First-principles data

Task: estimate the r2SCAN+rVV10 result for C3H7FeN2O2S in P-1.
Answer: magnetic moment 0.00 μ_B/atom

Q: What does r2SCAN+U give for Ca3MgMnO6 in #167?
A: The magnetic moment is 0.00 μ_B/atom.

Q: What does r2SCAN+rVV10 give for chromium thiophosphate in #12?
A: The magnetic moment is 0.00 μ_B/atom.

Task: estimate the r²SCAN result for MnPd3Pt4 in I4/mmm.
Answer: magnetic moment 0.74 μ_B/atom

Task: estimate the r²SCAN result for LiRuO2 in #58.
Answer: magnetic moment 0.04 μ_B/atom

Q: What does r²SCAN give for Eu3Zr(PO4)4 in #8?
A: The magnetic moment is 0.79 μ_B/atom.

Q: What does r2SCAN+U give for Li5Mn5O12 in C2/m?
A: The magnetic moment is 0.00 μ_B/atom.

Task: estimate the r²SCAN result for Mg2Co5InB2 in P4/mbm.
Answer: magnetic moment 0.00 μ_B/atom

Task: estimate the r²SCAN result for GdCr4Al8 in #139.
Answer: magnetic moment 0.00 μ_B/atom

Q: What does r²SCAN give for V3Fe in #225?
A: The magnetic moment is 0.17 μ_B/atom.

Task: estimate the r2SCAN+U+rVV10 result for InVI2F in P4/mmm.
Answer: magnetic moment 0.00 μ_B/atom

Q: What does r²SCAN give for CaNiPt2 in #166?
A: The magnetic moment is 0.05 μ_B/atom.